| formula | symmetry | system | theory | result |
|---|---|---|---|---|
| tetragonal RaHfN2 | P4/nmm, No. 129 | temperature: 300 | r2SCAN | 4ph scattering rate Γ_4ph normalised by the total rate for heat-carrying modes at 300 K (BTE with r2SCAN force constants) 7 %; phonon mean-free-path at a normalised accumulated thermal conductivity of 0.5 at 300 K (Peierls–Boltzmann equation, r²SCAN) 17.3 nm |
| orthorhombic Li2TiO3 (lithium metatitanate) | Cmc21, No. 36 | temperature: 300 | r2SCAN | 4ph scattering rate Γ_4ph normalised by the total rate for heat-carrying modes at 300 K (BTE with r2SCAN force constants) 6 %; phonon mean-free-path at a normalised accumulated thermal conductivity of 0.5 at 300 K (Peierls–Boltzmann equation, r²SCAN) 30.6 nm |
| β-zirconium nitride iodide | - | temperature: 300 | r2SCAN+rVV10 | 4ph scattering rate Γ_4ph normalised by the total rate for heat-carrying modes at 300 K (BTE with r2SCAN force constants) 5 %; phonon mean-free-path at a normalised accumulated thermal conductivity of 0.5 at 300 K (Peierls–Boltzmann equation, r²SCAN) 72.1 nm |
| monoclinic Ra2LaTaO6 | C2/m, No. 12 | temperature: 300 | r2SCAN | 4ph scattering rate Γ_4ph normalised by the total rate for heat-carrying modes at 300 K (BTE with r2SCAN force constants) 27 %; phonon mean-free-path at a normalised accumulated thermal conductivity of 0.5 at 300 K (Peierls–Boltzmann equation, r²SCAN) 1.2 nm |
| La2SiCl2 | R-3m | temperature: 300 | r2SCAN+D4 | 4ph scattering rate Γ_4ph normalised by the total rate for heat-carrying modes at 300 K (BTE with r2SCAN force constants) 7 %; phonon mean-free-path at a normalised accumulated thermal conductivity of 0.5 at 300 K (Peierls–Boltzmann equation, r²SCAN) 44.1 nm |
| hexagonal Sr3Rh(CN)3 | P63/m, No. 176 | temperature: 300 | r2SCAN | 4ph scattering rate Γ_4ph normalised by the total rate for heat-carrying modes at 300 K (BTE with r2SCAN force constants) 32 %; phonon mean-free-path at a normalised accumulated thermal conductivity of 0.5 at 300 K (Peierls–Boltzmann equation, r²SCAN) 21.9 nm |
| TiP2S6 | Fdd2 | temperature: 300 | r2SCAN+rVV10 | 4ph scattering rate Γ_4ph normalised by the total rate for heat-carrying modes at 300 K (BTE with r2SCAN force constants) 14 %; phonon mean-free-path at a normalised accumulated thermal conductivity of 0.5 at 300 K (Peierls–Boltzmann equation, r²SCAN) 32.6 nm |
| marcasite-type ruthenium ditelluride | - | temperature: 300 | r2SCAN | 4ph scattering rate Γ_4ph normalised by the total rate for heat-carrying modes at 300 K (BTE with r2SCAN force constants) 4 %; phonon mean-free-path at a normalised accumulated thermal conductivity of 0.5 at 300 K (Peierls–Boltzmann equation, r²SCAN) 72.3 nm |
| BePdS2 | P-4m2 | temperature: 300 | r2SCAN | 4ph scattering rate Γ_4ph normalised by the total rate for heat-carrying modes at 300 K (BTE with r2SCAN force constants) 6 %; phonon mean-free-path at a normalised accumulated thermal conductivity of 0.5 at 300 K (Peierls–Boltzmann equation, r²SCAN) 111.5 nm |
| tetragonal Cs2SnTe5 | I4/mcm, No. 140 | temperature: 300 | r2SCAN | 4ph scattering rate Γ_4ph normalised by the total rate for heat-carrying modes at 300 K (BTE with r2SCAN force constants) 16 %; phonon mean-free-path at a normalised accumulated thermal conductivity of 0.5 at 300 K (Peierls–Boltzmann equation, r²SCAN) 6.9 nm |
| monoclinic CaCo2PtO6 | C2, No. 5 | - | r2SCAN | 4ph scattering rate Γ_4ph normalised by the total rate for heat-carrying modes at 300 K (BTE with r2SCAN force constants) 4 % |
| monoclinic LiCaCl3 | C2/c, No. 15 | temperature: 300 | r2SCAN | 4ph scattering rate Γ_4ph normalised by the total rate for heat-carrying modes at 300 K (BTE with r2SCAN force constants) 17 %; phonon mean-free-path at a normalised accumulated thermal conductivity of 0.5 at 300 K (Peierls–Boltzmann equation, r²SCAN) 18.1 nm |
| rhombohedral LaGaGeI | R-3m, No. 166 | temperature: 300 | r2SCAN+D4 | 4ph scattering rate Γ_4ph normalised by the total rate for heat-carrying modes at 300 K (BTE with r2SCAN force constants) 7 %; phonon mean-free-path at a normalised accumulated thermal conductivity of 0.5 at 300 K (Peierls–Boltzmann equation, r²SCAN) 44.4 nm |
| monoclinic Ta2O3I4 | C2/m, No. 12 | temperature: 300 | r2SCAN+rVV10 | 4ph scattering rate Γ_4ph normalised by the total rate for heat-carrying modes at 300 K (BTE with r2SCAN force constants) 15 %; phonon mean-free-path at a normalised accumulated thermal conductivity of 0.5 at 300 K (Peierls–Boltzmann equation, r²SCAN) 12.4 nm |
| trigonal LuAlCO | P3m1, No. 156 | temperature: 300 | r2SCAN | 4ph scattering rate Γ_4ph normalised by the total rate for heat-carrying modes at 300 K (BTE with r2SCAN force constants) 4 %; phonon mean-free-path at a normalised accumulated thermal conductivity of 0.5 at 300 K (Peierls–Boltzmann equation, r²SCAN) 110.7 nm |
| CeHgN2 | R-3m | temperature: 300 | r2SCAN | 4ph scattering rate Γ_4ph normalised by the total rate for heat-carrying modes at 300 K (BTE with r2SCAN force constants) 10 %; phonon mean-free-path at a normalised accumulated thermal conductivity of 0.5 at 300 K (Peierls–Boltzmann equation, r²SCAN) 93.9 nm |
| cubic TiRuTe | F-43m, No. 216 | temperature: 300 | r2SCAN | 4ph scattering rate Γ_4ph normalised by the total rate for heat-carrying modes at 300 K (BTE with r2SCAN force constants) 3 %; phonon mean-free-path at a normalised accumulated thermal conductivity of 0.5 at 300 K (Peierls–Boltzmann equation, r²SCAN) 75.0 nm |
| rhombohedral Na2Nb2TeS3 | R3m, No. 160 | temperature: 300 | r2SCAN | 4ph scattering rate Γ_4ph normalised by the total rate for heat-carrying modes at 300 K (BTE with r2SCAN force constants) 7 %; phonon mean-free-path at a normalised accumulated thermal conductivity of 0.5 at 300 K (Peierls–Boltzmann equation, r²SCAN) 31.4 nm |
| monoclinic TaOIBr | C2/m, No. 12 | temperature: 300 | r2SCAN+rVV10 | 4ph scattering rate Γ_4ph normalised by the total rate for heat-carrying modes at 300 K (BTE with r2SCAN force constants) 10 %; phonon mean-free-path at a normalised accumulated thermal conductivity of 0.5 at 300 K (Peierls–Boltzmann equation, r²SCAN) 35.4 nm |
| tetragonal Na2BaSnS4 | I-42d, No. 122 | temperature: 300 | r2SCAN | 4ph scattering rate Γ_4ph normalised by the total rate for heat-carrying modes at 300 K (BTE with r2SCAN force constants) 12 %; phonon mean-free-path at a normalised accumulated thermal conductivity of 0.5 at 300 K (Peierls–Boltzmann equation, r²SCAN) 13.1 nm |
| Na2CdCl4 | Pbam | temperature: 300 | r2SCAN+rVV10 | 4ph scattering rate Γ_4ph normalised by the total rate for heat-carrying modes at 300 K (BTE with r2SCAN force constants) 15 %; phonon mean-free-path at a normalised accumulated thermal conductivity of 0.5 at 300 K (Peierls–Boltzmann equation, r²SCAN) 7.5 nm |
| orthorhombic YbAl2S4 (ytterbium thioaluminate) | Cccm, No. 66 | temperature: 300 | r2SCAN | 4ph scattering rate Γ_4ph normalised by the total rate for heat-carrying modes at 300 K (BTE with r2SCAN force constants) 10 %; phonon mean-free-path at a normalised accumulated thermal conductivity of 0.5 at 300 K (Peierls–Boltzmann equation, r²SCAN) 10.3 nm |
| orthorhombic YCuS2 | Pnma, No. 62 | - | r2SCAN | 4ph scattering rate Γ_4ph normalised by the total rate for heat-carrying modes at 300 K (BTE with r2SCAN force constants) 21 % |
| orthorhombic P5S | Imm2, No. 44 | temperature: 300 | r2SCAN | 4ph scattering rate Γ_4ph normalised by the total rate for heat-carrying modes at 300 K (BTE with r2SCAN force constants) 9 %; phonon mean-free-path at a normalised accumulated thermal conductivity of 0.5 at 300 K (Peierls–Boltzmann equation, r²SCAN) 92.5 nm |